DFT results

[DFT-r2SCAN] Rb2ZrClI3Br2 (space group Cm): computed Eg = 2.27 eV
[HISS] ZrRhAl₂ (space group P4/mmm): computed Eg = 0.00 eV
[DFT-r2SCAN] Ge₃SiO₈ (space group Pmmm): computed Eg = 3.19 eV
[DFT-HSE06] Li₂GeF₆ (space group P3̄1m): computed Eg = 8.94 eV